Calculated properties

clean GaAs(110) surface, S atom (in SH; bonded to H, and to Ga of the surface) of the adsorbed product of the step H2S → SH* + H* (H2S dissociates at a bond to H), adsorption density 0.74 nm⁻²; r²SCAN ΔSCF on r²SCAN+rVV10 geometries (remark: not checked against measurements; the product may have lower forms); S 2p3/2 binding energy shift relative to S bonded to 2 H in gas-phase H2S -3.88 eV; S 2p3/2 XPS shift due to initial-state effects, relative to S with 2 bonded H neighbors in H2S vapor -0.74 eV; electronic relaxation part of the sulfur 2p3/2 XPS shift, referenced to S attached to 2 H in H2S vapour -3.14 eV
hydroxyl-covered monoclinic HfO2(-111) with OH densities of 2.3 nm⁻² (terminal) and 2.3 nm⁻² (bridging), S atom (in F3S; bonded to 3 F, and to O of the surface) of reacted SF4 (split into F3S (on O) and F (on Hf)), adsorption density 0.76 nm⁻²; HSE06 ΔSCF on r²SCAN+rVV10 geometries (remark: not checked against measurements; other products may be lower; less sure, as electrons probably drifted into a level that the hole pulls down); S 2p3/2 binding energy shift relative to S bonded to 4 F in gas-phase SF4 -3.03 eV
hydroxylated rutile SnO2(110) slab, 4.7 terminal OH and 4.7 μ-OH per nm², S atom (in SH; bonded to H, and to Sn of the surface; accepting 2 H bonds from O, donating an H bond to O) of the adsorbed product of the step OH* + H2S → SH* + H2O, adsorption density 0.78 nm⁻²; PBEsol ΔSCF on r²SCAN+rVV10 geometries (remark: not checked against measurements; the product may have lower forms); S 2p3/2 binding energy shift relative to S bonded to 2 H in gas-phase H2S -2.88 eV